Calculated properties

| Formula | Symmetry | Method | Remark | Mean electron effective mass [electron masses] |
|---|---|---|---|---|
| scheelite-type calcium molybdate | - | PBEsol | - | 2.67 |
| Na2 P1 Rb1 | Fm-3m, #225 | PBEsol | - | 0.11 |
| Hg1 Rb2 Te1 | Fm-3m, #225 | r2SCAN | doubtful | 0.41 |
| Be1 Cs1 P1 | P4/nmm, #129 | SCAN+rVV10 | - | 0.48 |
| Pb1 Se3 Te1 Zn3 | Pmm2, #25 | AM05+U | - | 0.29 |
| YCuSnSeS2 | Cc | r2SCAN | - | 0.77 |
| CdZnGe2Sb4 | I-4 | HISS | - | 0.04 |
| Ga1 In3 N6 Sc2 | C2/m, #12 | LDA | - | 0.19 |
| Ba4 Ca1 S5 | I4/mmm, #139 | rVV10 | doubtful | 0.46 |
| Cd2 Ge1 P4 Si1 | I-4, #82 | LDA | doubtful | 0.13 |
| As1 Ca1 H1 Mg1 | P4/nmm, #129 | r2SCAN | - | 0.39 |
| Cd1 Sb2 | Pna2_1, #33 | optB86b-vdW | - | 0.11 |
| K1 Rh1 Se2 | P-3m1, #164 | HLE17 | - | 0.47 |
| Cd1 Hg1 Mg1 S3 | Cm, #8 | r2SCAN | - | 0.18 |
| Ba1 O6 Te1 W1 | P3, #143 | MS0 | - | 2.12 |
| KTlSe3 | Cmc21 | r2SCAN | - | 0.28 |
| As2 K1 Mg2 Na1 | P4mm, #99 | LDA | - | 0.13 |
| Bi1 S4 Ta1 | I4_1/a, #88 | PBEsol | - | 0.46 |
| MgGaInSe2Te2 | C2 | PBEsol | - | 0.13 |
| S1 Se1 Te1 Zn3 | Cc, #9 | PBEsol | - | 0.11 |
| Ag3 Cs3 Sb2 | R-3m, #166 | PBEsol | - | 0.39 |
| Ca2 Ge1 O10 Si3 | P-1, #2 | PBEsol | - | 0.48 |
| B1 Ga4 P5 | I-4m2, #119 | r2SCAN | - | 0.36 |
| Cs4InF5 | I4 | r2SCAN-L | - | 1.02 |
| Ga2 O7 Si2 | C2/m, #12 | TM | - | 0.37 |
| Br3 Ge4 I5 | Cm, #8 | r2SCAN+rVV10 | - | 0.35 |
| Ag2 Ga2 S1 Se1 Te2 | P1, #1 | PBEsol | - | 0.06 |
| O4 Rb2 Sb1 Tl1 | Imm2, #44 | r2SCAN | - | 0.73 |
| Ge4 Mg2 Se3 Te3 | Cm, #8 | r2SCAN | - | 0.27 |
| Ca1 Cl1 Cs1 S1 | R3m, #160 | r2SCAN+rVV10+SOC | doubtful | 0.61 |
| Ba1 Hg1 K1 Sb1 | F-43m, #216 | LDA | - | 0.17 |
| K2 O3 Se1 | P-3m1, #164 | OFR2 | - | 1.31 |